First-principles data

We ran HSE06 on r²SCAN geometries on an In atom (with a share of the trapped electrons; neighbours O at 2.08, 2.17, 2.29 and 2.38 Å; nearest metal Ga at 2.71 Å; 4.93 Å from the defect) at interstitial H (charge -1; as a hydroxyl; nearest metals Ga at 2.4 Å, Ga at 2.5 Å, In at 3.1 Å, Ga at 3.3 Å and Ga at 3.3 Å) in In-Ga-Zn oxide (amorphous, 1:2:1 metal atomic ratio) (remark: such values missed their lab check, which had only other elements; a learned potential made the glass; metals trap two of the electrons, and in HSE06 such forms are almost never as stable as charge +1; includes a lasting rearrangement of the glass) and found that its quadrupole coupling C_Q of ¹¹⁵In is -296 MHz and its field-gradient asymmetry η is 0.60.
When a Ruddlesden-Popper Sr4Ti3O10 supercell (2 f.u.) in which Sn replaces 2 of the Ti atoms (lowest-energy arrangement among those sampled, no residual stress, space group P21/c, a ≤ b on the ideal Ruddlesden-Popper lattice) is calculated with DFT (LDA) (remark: not checked against measurements; the Ruddlesden-Popper cell can't hold tilts that may lower it; functionals give different space groups), the lattice constant a is 3.884 Å, the lattice constant b is 3.884 Å, the lattice constant c is 28.188 Å, the volume per formula unit is 212.60 Å³, the mean bond angle at the anions that join octahedra is 169.8 degrees and the largest deviation of a cell angle from 90° is 0.1 degrees.
When the reaction Zr-O + H2S → Zr-SH + H-O of one molecule with one Zr-O bond in glassy ZrO2 (single typical site: bond length 2.04 Å, Zr under attack with 6 O neighbors, departing O with 3 Zr neighbors and angles to the bond of 106° and 142°) is calculated with r²SCAN+rVV10 (remark: barely checked against measurements; a learned potential made the glass; other bonds change too; probably about 0.2 eV too low, to judge by coupled cluster on molecules; the search is unsure in glasses with a metal; the attacked bond doesn't fully break), the transition-state energy (relative to the free gas and the empty glass) is 2.85 eV and the activation barrier (from the molecule's lowest state beside the bond) is 0.69 eV.
We ran LAK on r²SCAN geometries on a Zn atom (bonded to 3 O; to 4 O without the defect; 2.65 Å from the defect) at an O vacancy (charge +2; the missing O was bonded to 2 In and 2 Zn; nearest metals Zn at 2.2 Å, In at 2.5 Å, Zn at 2.6 Å, In at 2.6 Å and Zn at 3.3 Å) in amorphous indium-zinc oxide (1:2 In:Zn) (remark: such values missed their lab check; a learned potential made the glass) and found that its quadrupole coupling C_Q of ⁶⁷Zn is 58.1 MHz.